{"formula": "Hf6Ta2TeSSe14", "case": "neutral Hf vacancy (site 4 of 4) in a sheet, 24-atom cell", "xc": "DFT (PBE)", "work function φ [eV]": 5.86}